Computed values

Q: What does perturbation theory (r2SCAN) give for rhombohedral Bi3ScO6 (R-3)?
A: The electronic permittivity, as AMSET was given it is 5.5.

Task: estimate the perturbation theory (r2SCAN) result for Pb2Sb2Te4S (P-3m1) (temperature: 600, bands: hse06, carriers: electrons, doping: 19).
Answer: electronic permittivity, as AMSET was given it 25.7